compound  case  method  remark  result
Co(0001) (clean surface)  reaction [C2H5O]* + MoO2Cl2 → Cl* + [C2H5O]MoO2Cl at a full inhibitor layer of ethanol (bound by EtOH → C2H5O* + ½ H2; 5.4 per nm²), 1.47 nm² cell, gas at 10 Pa  transition-state theory on rev-vdW-DF2//r2SCAN+rVV10  not checked against measurements; from a constrained structure, not a true saddle; the adsorbed precursor is ionized, so this holds only at about one per cell; the top may be a constrained point on the way into the layer; with estimated vibrations  k$_B$ T² d ln k/dT for the reaction from the adsorbed state at 400 °C 0.69 eV; log k (base 10, k in s⁻¹) for the surface reaction from the adsorbed state at 400 °C 7.6
bare Ru(0001)  reaction Hf(MeCp)2Me(OMe) → C14H19HfO* + H* (by C-H scission; Hf(MeCp)2Me(OMe) = methoxo(methyl)bis(methylcyclopentadienyl)hafnium) at a full inhibitor layer of aniline (bound by aniline → C6H6N* + ½ H2; 1.9 per nm²), less one molecule per cell,, 1.57 nm² cell, gas at 10 Pa  transition-state theory on r2SCAN+rVV10  not checked against measurements; an unconfirmed saddle; other bonds change too; with estimated vibrations  k$_B$ T² d ln k/dT for the reaction from the adsorbed state at 250 °C 0.04 eV; log10 A (s⁻¹), reaction from the adsorbed state, 250 °C 13.1; log k (base 10, k in s⁻¹) for the surface reaction from the adsorbed state at 250 °C 12.7; log10 of the backward rate constant (s⁻¹) at 250 °C 6.2; log10 of the reactive sticking probability at 250 °C 0.0
amorphous HfO2 with 6.7 OH per nm²  reaction O-H* + HfCp2Cl2 → O-Hf(C5H5)2Cl* + HCl (HfCp2Cl2 = dichlorobis(cyclopentadienyl)hafnium), 1.19 nm² cell, gas at 10 Pa  transition-state theory on ωB97M-V//r2SCAN+rVV10  r2SCAN+rVV10 missed its lab check on sticking probabilities; one patch of a glass that a learned potential made  k$_B$ T² d ln k/dT for the reaction from the adsorbed state at 250 °C 0.81 eV; log k (base 10, k in s⁻¹) for the surface reaction from the adsorbed state at 250 °C 5.6; log10 of the backward rate constant (s⁻¹) at 250 °C 11.8; log10 of the reactive sticking probability at 250 °C 0.0
dried amorphous SiO$_2$ surface exposing strained Si sites (free OH density 1.4 nm⁻²)  reaction O-H* + Ru(tmm)(CO)3 → O-Ru(CO)3(tmm·H)* (Ru(tmm)(CO)3 = tricarbonyl(trimethylenemethane)ruthenium) at a full inhibitor layer of aniline (bound by aniline → C6H6N* + H*; 1.4 per nm²), less one molecule per cell,, 1.45 nm² cell, gas at 10 Pa  transition-state theory on rev-vdW-DF2//r2SCAN+rVV10  not checked against measurements; one patch of a glass that a learned potential made; the slab has a lower form; with estimated vibrations  k$_B$ T² d ln k/dT for the reaction from the adsorbed state at 250 °C 0.98 eV; log k (base 10, k in s⁻¹) for the surface reaction from the adsorbed state at 250 °C 3.1; log10 of the backward rate constant (s⁻¹) at 250 °C 1.4; log10 of the site-normalised forward rate (s⁻¹) at 250 °C, reverse step neglected -5.9
Mo(110) (clean surface)  reaction SiPh(OMe)3 → SiPh(OMe)2* + OMe* (SiPh(OMe)3 = trimethoxy(phenyl)silane), 1.12 nm² cell, gas at 10 Pa  transition-state theory on r2SCAN+rVV10  this method missed its lab check on sticking probabilities; crowded by its periodic images  k$_B$ T² d ln k/dT for the reaction from the adsorbed state at 250 °C 0.48 eV; log10 A (s⁻¹), reaction from the adsorbed state, 250 °C 12.2; log k (base 10, k in s⁻¹) for the surface reaction from the adsorbed state at 250 °C 7.6; log10 of the backward rate constant (s⁻¹) at 250 °C 2.5; log10 of the site-normalised forward rate (s⁻¹) at 250 °C, reverse step neglected 4.2
clean TiN(100)  reaction HfCl4 → HfCl3* + Cl* at a full inhibitor layer of ethanol (bound by EtOH → C2H5O* + ½ H2; 6.7 per nm²), 1.78 nm² cell, gas at 10 Pa  transition-state theory on rev-vdW-DF2//r2SCAN+rVV10  not checked against measurements; from a constrained structure, not a true saddle; the top may be a constrained point on the way into the layer; with estimated vibrations  k$_B$ T² d ln k/dT for the reaction from the adsorbed state at 250 °C 1.47 eV; log k (base 10, k in s⁻¹) for the surface reaction from the adsorbed state at 250 °C -1.5; log10 of the backward rate constant (s⁻¹) at 250 °C -1.8; log10 of the reactive sticking probability at 250 °C -16.0
wz-CoO(0001) with 5.7 bridging OH nm⁻², as a model of the native oxide on cobalt  reaction O-H* + Hf(NMe2)4 → O-Hf(NMe2)3* + HNMe2 (Hf(NMe2)4 = tetrakis(dimethylamido)hafnium) at a full inhibitor layer of butanethiol (bound by BuSH + OH* → C4H9S* + H2O; 5.7 per nm²), less one molecule per cell,, 1.40 nm² cell, gas at 10 Pa  transition-state theory on HSE06-D3(BJ)//r2SCAN+rVV10  not checked against measurements; from a constrained structure, not a true saddle; with estimated vibrations  k$_B$ T² d ln k/dT for the reaction from the adsorbed state at 250 °C 3.74 eV; log k (base 10, k in s⁻¹) for the surface reaction from the adsorbed state at 250 °C -26.2; log10 of the reactive sticking probability at 250 °C -40.8
NH$_2$/NH-terminated amorphous Si$_3$N$_4$ (4.3 NH$_2$/nm², 4.3 NH/nm²)  reaction [C5H7O2]* + Mo(CO)6 → [C5H7O2]Mo(CO)5* + CO at a full inhibitor layer of acetylacetone (enol) (bound by Hacac + NH2* → C5H7O2* + NH3; 3.4 per nm²), 1.16 nm² cell, gas at 10 Pa  transition-state theory on optB88-vdW//r2SCAN+rVV10  not checked against measurements; its edge-sharing tetrahedra may be unusually reactive; one patch of a glass that a learned potential made; the slab has a lower form; with estimated vibrations  k$_B$ T² d ln k/dT for the reaction from the adsorbed state at 250 °C 1.09 eV; log k (base 10, k in s⁻¹) for the surface reaction from the adsorbed state at 250 °C 2.7; log10 of the backward rate constant (s⁻¹) at 250 °C 9.6; log10 of the reactive sticking probability at 250 °C -8.8
W(110) (clean surface)  reaction HfCl4 → HfCl3* + Cl* at a full inhibitor layer of trimethoxy(phenyl)silane (bound by SiPh(OMe)3 → SiC9H13O3* + ½ H2; 1.3 per nm²), less one molecule per cell,, 1.48 nm² cell, gas at 10 Pa  transition-state theory on optB88-vdW//r2SCAN+rVV10  not checked against measurements; with estimated vibrations  k$_B$ T² d ln k/dT for the reaction from the adsorbed state at 250 °C 0.11 eV; log k (base 10, k in s⁻¹) for the surface reaction from the adsorbed state at 250 °C 12.0; log10 of the backward rate constant (s⁻¹) at 250 °C 12.0; log10 of the site-normalised forward rate (s⁻¹) at 250 °C, reverse step neglected 4.1
amorphous Ta$_2$O$_5$ surface bearing 4.7 OH groups per nm²  reaction O-H* + Hf(NMe2)4 → O-Hf(NMe2)3* + HNMe2 (Hf(NMe2)4 = tetrakis(dimethylamido)hafnium) at a full inhibitor layer of (dimethylamino)trimethylsilane (bound by SiMe3(NMe2) + H* → SiC3H9* + C2H7N; 3.9 per nm²), less one molecule per cell,, 1.27 nm² cell, gas at 10 Pa  transition-state theory on rev-vdW-DF2//r2SCAN+rVV10  not checked against measurements; an unconfirmed saddle; one patch of a glass that a learned potential made; the slab has a lower form; with estimated vibrations  k$_B$ T² d ln k/dT for the reaction from the adsorbed state at 250 °C 0.40 eV; log k (base 10, k in s⁻¹) for the surface reaction from the adsorbed state at 250 °C 5.8; log10 of the backward rate constant (s⁻¹) at 250 °C 11.6; log10 of the reactive sticking probability at 250 °C -9.0
hydroxylated monoclinic ZrO$_2$ ($\bar{1}$11) surface with a bridging OH density of 4.5 nm⁻²  reaction Ru(tmm)(CO)3 → Ru(tmm)(CO)2* + CO (Ru(tmm)(CO)3 = tricarbonyl(trimethylenemethane)ruthenium), 1.33 nm² cell, gas at 10 Pa  transition-state theory on rev-vdW-DF2//r2SCAN+rVV10  this method missed its lab check on sticking probabilities  k$_B$ T² d ln k/dT for the reaction from the adsorbed state at 250 °C 1.49 eV; log k (base 10, k in s⁻¹) for the surface reaction from the adsorbed state at 250 °C -1.6; log10 of the backward rate constant (s⁻¹) at 250 °C 10.1; log10 of the reactive sticking probability at 250 °C -14.5
Cu(111) (clean surface)  reaction Hf(NMe2)4 → C8H23HfN4* + H* (by C-H scission; Hf(NMe2)4 = tetrakis(dimethylamido)hafnium) at a full inhibitor layer of ethanethiol (bound by EtSH → C2H5S* + ½ H2; 6.1 per nm²), less one molecule per cell,, 1.48 nm² cell, gas at 10 Pa  transition-state theory on rev-vdW-DF2//r2SCAN+rVV10  not checked against measurements; an unconfirmed saddle; with estimated vibrations  k$_B$ T² d ln k/dT for the reaction from the adsorbed state at 250 °C 1.40 eV; log k (base 10, k in s⁻¹) for the surface reaction from the adsorbed state at 250 °C -3.6; log10 of the reactive sticking probability at 250 °C -17.7